We ran r2SCAN+rVV10 on a surface O atom (bonded to 3 Hf, and to Ti of the adsorbate; 1.2 Å below the adsorbate-free surface's top heavy atom) beside intact adsorbed TiF4 on hydroxylated (-111) surface of monoclinic HfO2 with 2.3 terminal and 2.3 bridging OH groups per nm² (coverage = 0.76/nm2) and found that its shortest bond length O-Hf is 2.24 Å, its longest bond length O-Hf is 2.27 Å and its bond length O-Ti (to the adsorbate) is 2.00 Å.